Simulation summary

Formula & Space group & Case & Theory & net magnetic moment μ [μB/atom] \\
\hline
CoAgAl2 & P4/mmm & +2% uniaxial strain along [001] & DFT (LDA) & 0.08 \\
Co4NiGe & P-6m2 & - & LAK & 1.24 \\
VWS2Se2 & No. 156 & +1% (0001) biaxial strain & PBE+rVV10L & 0.14 \\
Fe4HfSc & No. 216 & (110) in-plane biaxial strain of +3%, no out-of-plane cell relaxation & DFT (PBEsol) & 1.02 \\